Computed values

* an O vacancy near the interface of amorphous HfO2 on amorphous InGa3Zn2O8, 0.7 Å into the amorphous InGa3Zn2O8 from interface 2, total charge +2, reaction: H in the O vacancy + H on a nearby anion → the vacancy + H2: r2SCAN (remark: one path at one site in one model; the reactants have a lower arrangement; the start differs between HSE06 and r2SCAN; not checked against measurements) forward barrier 0.37 eV, reaction energy (final less initial state) 0.18 eV